Calculated properties

r2SCAN gives Ta2Mo2C3 (C2/m) a colour CIELAB (L*) of 78, a colour CIELAB (a*) of 0.00, a colour CIELAB (b*) of 4 and a colour CIELAB (C*) of 4.
r2SCAN predicts that PdZnIn (#139) has a colour CIELAB (L*) of 81, a colour CIELAB (a*) of 10, a colour CIELAB (b*) of 11 and a colour CIELAB (C*) of 15.